First-principles data

Compound; Space group; Functional; Average vibrational frequency of the tantalum atoms [cm^-1]; Average vibrational frequency of the nickel atoms [cm^-1]; Average vibrational frequency of the phosphorus atoms [cm^-1]
TaNiP; Pnma; r2SCAN; 136; 195; 348